DFT results

monoclinic Ca1 Ga3 La1 S7 (P21, No. 4), (001) slab by r²SCAN+rVV10 => surface energy 0.65 J/m2
alpha-CF4 (C2/c), (201) surface by r²SCAN+rVV10 => surface energy 0.10 J/m2
trigonal Hf6 N2 O1 (P-31m, No. 162), (11-21) slab by r2SCAN => surface energy 1.80 J/m2
InAl2P3 (Cc), (33-1) surface by r2SCAN => surface energy 0.93 J/m2
Ba3MoN3 (P63/m), (10-11) surface by r2SCAN => surface energy 0.63 J/m2
CdGaSbTe (R3m), (01-18) surface by r²SCAN+rVV10 => surface energy 0.49 J/m2
monoclinic F8 Sr1 Y2 (C2/m, No. 12), (021) slab by r2SCAN => surface energy 0.65 J/m2
tetragonal Al2 S2 Te1 (I41md, No. 109), (114) slab by r2SCAN (remark: may be polar) => surface energy 0.69 J/m2
orthorhombic Cu1 Ga2 La1 (Cmmm, No. 65), (131) slab by r2SCAN => surface energy 1.01 J/m2
hexagonal Fe3 Sc2 Si1 (P63/mmc, No. 194), (0001) slab by r2SCAN => surface energy 2.17 J/m2
hexagonal Al2 Hf6 Ni1 (P-62m, No. 189), (11-20) slab, NM calculation by r2SCAN => surface energy 2.05 J/m2
orthorhombic YF3 (Pnma, No. 62), (121) slab by r2SCAN => surface energy 0.85 J/m2
trigonal Cd1 Se1 (P3221, No. 154), (10-13) slab by r²SCAN+rVV10 => surface energy 0.55 J/m2
orthorhombic S3 Sc2 (Fddd, No. 70), (013) slab by r2SCAN => surface energy 0.56 J/m2
monoclinic As2 In2 Rb1 (C2/m, No. 12), (20-1) slab by r²SCAN+rVV10 => surface energy 0.41 J/m2
L12 YPt3 (Pm-3m), (110) surface by r2SCAN => surface energy 1.88 J/m2